rhombohedral LaYSbBi in R3m, -2% uniaxial strain along [11-20] by DFT-PBEsol → volume 31.6 Å³ per atom
cubic UNi4Al in F-43m, +3% biaxial strain in the (001) plane by DFT-PBEsol (remark: doubtful: the average over energy may be far from the value at the Fermi level itself, and can even change the other way) → D(E) averaged from about 0.2 eV below to about 0.2 eV above EF 1.499 states/eV per atom
hexagonal plutonium monosulfide in P6_3/mmc, started as wurtzite by HSEsol → largest atomic spin magnetic moment 5.589 μB
SrCaLa4O8 in Amm2 by DFT-r2SCAN → ρ 5.668 g cm⁻³, avg. NN distance rNN 2.400 Å, lattice parameter a 11.42 Å, lattice constant b 3.522 Å, unit-cell edge length c 11.82 Å, mean distance between the lanthanum site and the 6 closest atoms 2.446 Å
orthorhombic Fe2Co2Ni3 in Cmmm by DFT-HSE06 (remark: doubtful: it includes the strain energy of another functional's geometry) → formation energy per atom -0.12 eV atom⁻¹
tetragonal carbon ditelluride in P4_2/mnm by vdW-DF-cx → theoretical direct gap Eg,dir 1.280 eV
cubic dicobalt phosphide in Fm-3m by DFT (LDA) → formation energy per atom -0.64 eV atom⁻¹; vs observed: Co2P (rhomb, Pnma): formation enthalpy = -187.4 kJ/mol (298 K)
trigonal LaLuCu2O4 in P-3m1 by SevenNet-l3i5 (machine-learned potential) → single-crystal elastic constant C44 11.17 GPa, Poisson's ratio (Voigt–Reuss–Hill average) 0.385, longitudinal wave velocity of the polycrystalline aggregate 4.717 km/s, polycrystalline transverse sound velocity 2.040 km/s, Debye characteristic temperature from elastic data 269.4 K